Computed values

[PBE+D3(BJ)] monoclinic SnGeSe4 (P2/m), free-standing 2D crystal, 2 layers thick: nearest-neighbor distance averaged over all atoms = 2.613 Å, vertical distance between the top and bottom atoms = 9.102 Å, mean interlayer d-spacing = 5.952 Å
[PBEsol] A-type scandia, (0001) slab, 16.7 Å thick film: nearest-neighbor distance averaged over all atoms = 2.102 Å, geometric slab thickness excluding atomic radii = 15.17 Å, minimum distance between any two atoms = 2.025 Å